Calculated properties

With SevenNet-l3i5 (machine-learned potential), we obtain for TaZrSe2 (space group P63/mmc) (remark: without LO-TO splitting) a highest Γ-point phonon frequency of 274 cm-1.
Calculations on Rh3AgCu4 (space group P2/m) with PET-OMat-S (machine-learned potential) yield a polycrystalline shear modulus in the Voigt-Reuss-Hill approximation of 64.11 GPa, an E_VRH of 170.4 GPa, a Voigt-Reuss-Hill Poisson ratio ν_VRH of 0.329, a speed of sound (longitudinal, polycrystalline) of 4.936 km s⁻¹, a transverse elastic wave velocity in the polycrystal of 2.494 km s⁻¹ and a Debye temperature from elastic wave velocities of 349.5 K.
Calculations on Mn3Ni5 (space group Cmmm) (uniaxial strain ∥ [010]: -1%) with r²SCAN yield a magnetization M of 1.78 μB/atom.
With r²SCAN, we obtain for an isolated sheet of InGaSSe (in-plane strain: +0.75%, biaxial) a mean nearest-neighbour distance of 2.430 Å, a thickness excluding van der Waals radii of 3.106 Å, a shortest Ga–neighbor distance in the first coordination shell of 2.351 Å and a maximum distance from Ga to its first-shell neighbors of 2.621 Å.